Calculated properties

* orthorhombic Sc7Pd2TeSe (Imm2, no. 44): DFT (r2SCAN) ε″ (interband, 3 eV) 8.1, ε″ (interband, 5 eV) 6.8
* tetragonal ZrPd12Bi3 (P4/mmm, no. 123): DFT (r2SCAN) ε″ (interband, 0.5 eV) 54, ε″ (interband, 0.75 eV) 46, ε″ (interband, 1 eV) 32, ε″ (interband, 1.25 eV) 33, ε″ (interband, 1.5 eV) 27, ε″ (interband, 2 eV) 33
* tetragonal TiGa2Al (I-4m2, no. 119): DFT (r2SCAN) ε″ (interband, 3 eV) 23, ε″ (interband, 5 eV) 17
* orthorhombic Pd2CuSn (Pmma, no. 51): DFT (r2SCAN) ε″ (interband, 0.5 eV) 49, ε″ (interband, 0.75 eV) 38, ε″ (interband, 1 eV) 28, ε″ (interband, 1.25 eV) 25, ε″ (interband, 1.5 eV) 25, ε″ (interband, 2 eV) 20
* hexagonal Y3Pt2CuIn3 (P-62m, no. 189): DFT (r2SCAN) ε″ (interband, 3 eV) 13, ε″ (interband, 5 eV) 7.3
* Sn2SbO6 (P42/mnm): DFT (r2SCAN) ε″ (interband, 3 eV) 0.51, ε″ (interband, 5 eV) 1.0
* tetragonal PdAg2Zn5 (I4/mmm, no. 139): DFT (r2SCAN) ε″ (interband, 3 eV) 9.1, ε″ (interband, 5 eV) 4.8
* hexagonal SrAgZn (P-6m2, no. 187): DFT (r2SCAN) ε″ (interband, 3 eV) 3.3, ε″ (interband, 5 eV) 3.0
* orthorhombic CaRhPtAl5 (Imm2, no. 44): DFT (r2SCAN) ε″ (interband, 0.5 eV) 82, ε″ (interband, 0.75 eV) 44, ε″ (interband, 1 eV) 36, ε″ (interband, 1.25 eV) 33, ε″ (interband, 1.5 eV) 22, ε″ (interband, 2 eV) 15
* tetragonal Ca2MgSi2 (P4/mbm, no. 127): DFT (r2SCAN) ε″ (interband, 0.5 eV) 16, ε″ (interband, 0.75 eV) 15, ε″ (interband, 1 eV) 10, ε″ (interband, 1.25 eV) 11, ε″ (interband, 1.5 eV) 17, ε″ (interband, 2 eV) 8.3
* monoclinic Zr3CoNi (C2/m, no. 12): DFT (r2SCAN) ε″ (interband, 3 eV) 16, ε″ (interband, 5 eV) 9.5
* Hf4NiRh (I422): DFT (r2SCAN) ε″ (interband, 3 eV) 13, ε″ (interband, 5 eV) 8.8
* tetragonal Pt7AuBi2Sb2 (I4/mmm, no. 139): DFT (r2SCAN) ε″ (interband, 3 eV) 12, ε″ (interband, 5 eV) 5.9
* CaPd3Cu2 (P6/mmm): DFT (r2SCAN) ε″ (interband, 3 eV) 9.6, ε″ (interband, 5 eV) 5.2
* monoclinic Ba5Si4 (C2/m, no. 12): DFT (r2SCAN) ε″ (interband, 0.5 eV) 19, ε″ (interband, 0.75 eV) 16, ε″ (interband, 1 eV) 12, ε″ (interband, 1.25 eV) 15, ε″ (interband, 1.5 eV) 14, ε″ (interband, 2 eV) 13
* Sc3Ru3Ge2B (P-62m): DFT (r2SCAN) ε″ (interband, 3 eV) 21, ε″ (interband, 5 eV) 11